Compound, Case, Functional, Remark, Ionization potential (IP) [eV]
ordered GaTe0.5Se0.5, two-dimensional (2D) nanosheet, HSE06@PBE, doubtful, 5.88
GeSc2Se4, "sheet, -0.75% biaxial strain in its plane", DFT-HSE06, doubtful, 5.31
PtSSe, two-dimensional (2D) nanosheet, revTPSS, doubtful, 5.70
Ge2PBr, "two-dimensional (2D) nanosheet, strained +2.4% along both in-plane axes", DFT-r2SCAN, -, 5.68
CdZnBr4, sheet, DFT-PBE, -, 7.15
ZrSnN2Cl2, two-dimensional (2D) nanosheet, DFT-PBE, -, 7.01
Sn3S4Se2, "sheet, +1.5% uniaxial strain in its plane, at right angles to a shortest lattice vector", DFT-PBEsol, -, 6.14
BiSbTe3, sheet, DFT-PBEsol, -, 5.14
lead phosphide PbP, two-dimensional (2D) nanosheet, r²SCAN+D3(BJ), -, 5.55
GeSb2S4, "two-dimensional (2D) nanosheet, strained -0.5% along both in-plane axes", RPBE, doubtful, 4.86
W2MoS3Se3, "sheet, +2.4% uniaxial strain in its plane, at right angles to a shortest lattice vector", DFT-PBE, doubtful, 5.34
ordered SnS1.5Se0.5, two-dimensional (2D) nanosheet, DFT-PBEsol, -, 6.16
Ga6Se5S, two-dimensional (2D) nanosheet, DFT (LDA), -, 5.97
ScTeCl, two-dimensional (2D) nanosheet, DFT-PBEsol, -, 6.92
InS, sheet, DFT-PBE, -, 6.49
MgB2H8, two-dimensional (2D) nanosheet, DFT-PBEsol, -, 8.48
vanadium rhenium sulfide VReS4, two-dimensional (2D) nanosheet, DFT-PBEsol, -, 5.70
Mo2SeTe3, "sheet, -1% uniaxial strain along a shortest lattice vector", WC, doubtful, 5.11
vanadium molybdenum oxide V2MoO8, two-dimensional (2D) nanosheet, rSCAN, doubtful, 8.82
tungsten sulfide WS2, two-dimensional (2D) nanosheet, DFT-HSE06, -, 6.08
lead oxide PbO, "two-dimensional (2D) nanosheet, ΔL/L_0 = +6% along the in-plane direction orthogonal to a shortest lattice vector, other dimensions clamped", DFT-PBEsol, -, 4.54
GeCrTe3, "two-dimensional (2D) nanosheet, strained +3.6% along both in-plane axes", DFT (LDA), -, 5.59
BiSbSe3, two-dimensional (2D) nanosheet, DFT-HSE06, -, 5.87
Sc2SeTe2, sheet, DFT-r2SCAN, -, 5.64
ordered PtS1.5Se0.5, two-dimensional (2D) nanosheet, HSEsol, doubtful, 6.55
Bi2Sb2SeTe2S3, sheet, r²SCAN+rVV10, doubtful, 5.45
HfTiS2Se2, "two-dimensional (2D) nanosheet, strained -1.6% along both in-plane axes", revTPSS, -, 5.50
BiSbSTe2, two-dimensional (2D) nanosheet, DFT-PBEsol, doubtful, 4.97
MoSeTe, sheet, DFT (LDA), doubtful, 4.99
WSeS, "two-dimensional (2D) nanosheet, ε = +2.25% along the shortest lattice translation, zero transverse strain", HSE06@PBE, doubtful, 5.45
BiIn2SbTe6, "two-dimensional (2D) nanosheet, uniaxial strain of -1% parallel to the shortest primitive vector", HSEsol, "doubtful: the step to a band edge, which was taken from another method's bands, may not hold here", 5.54
tungsten selenide WSe2, two-dimensional (2D) nanosheet, DFT-r2SCAN, -, 5.28